DFT results

With r2SCAN, we obtain for PdAuPbP2 (Cmcm) a magnetic moment per atom of 0.00 Bohr magnetons per atom.
With HSE06, we obtain for Ge12Si12O47Se (P1) a computed electronic band gap E_g with SOC included of 4.36 eV.
Calculations on SrBi2O4 (I4/mmm) with r2SCAN yield a magnetic moment per atom of 0.00 Bohr magnetons per atom.
With r2SCAN, we obtain for Fe4CoCuAs4 (I-4) a magnetic moment per atom of 1.22 Bohr magnetons per atom.
With r2SCAN, we obtain for ScRh2In (Fm-3m) a density ρ of 9.30 g cm⁻³, an energy above the convex hull of competing phases of -45 meV/atom, a cohesive energy of 5.25 eV per atom and a DOS at the Fermi level of 0.16 per eV per atom.
With r2SCAN, we obtain for MgHf3N4 (I4/mmm, tetragonal) a rigidity modulus of 189 GPa and a modulus of elasticity of 455 GPa.
With r2SCAN+rVV10, we obtain for CsSc10Hf4Te24 (C2/m, monoclinic) an incompressibility of 24 GPa.
With r2SCAN+rVV10, we obtain for a (0001)-oriented Na5B6C2N4 surface (P-3, trigonal) a surface formation energy of 0.19 J/m².
With r2SCAN, we obtain for Hf3CN (R3m) a rigidity modulus of 108 GPa and a modulus of elasticity of 273 GPa.
Calculations on BiReO4 (Cmcm, orthorhombic) with r2SCAN yield a formation energy per atom of -1.57 eV per atom.
Calculations on LiBe2GaSe4 (I-4, tetragonal) with r2SCAN yield a computed E_g^dir of 2.57 eV.
Calculations on Rb3IrO5 (Cmcm, orthorhombic) with r2SCAN yield a ΔE for O2 release of 1.75 eV per molecule and a mass loss as O2 in the first decomposition step of 3.0 %.
With r2SCAN+rVV10, we obtain for the (110) surface of Mg2CdF6 (Pbcn) a surface formation energy of 0.87 J/m².
With PBEsol, we obtain for Cs3Ga13As10 (R-3, rhombohedral) a formation energy per atom of -0.29 eV per atom.
With r2SCAN, we obtain for the (010) surface of FeCo2Si3 (P212121) a surface formation energy of 2.04 J/m².
Calculations on NiTiTeO6 (P-31c) with r2SCAN+U yield a magnetic moment per atom of 0.00 Bohr magnetons per atom.